First-principles data

Within DFT (r2SCAN), AlCo in Pm-3m, cubic (shear plane (001), shear direction [100], remaining stresses zero) (remark: run without spin, though a magnetic state lies lower at the highest stress) is found to have a distance between the Co-Al neighbours that the load stretches most (at 0% shear strain) of 2.442 Å, a distance between the Co-Al neighbours that the load stretches most (at 1.4% shear strain) of 2.454 Å, a distance between the Co-Al neighbours that the load stretches most (at 3.5% shear strain) of 2.472 Å, a distance between the Co-Al neighbours that the load stretches most (at 7% shear strain) of 2.503 Å, a distance between the Co-Al neighbours that the load stretches most (at 10.5% shear strain) of 2.537 Å and a distance between the Co-Al neighbours that the load stretches most (at 14% shear strain) of 2.573 Å.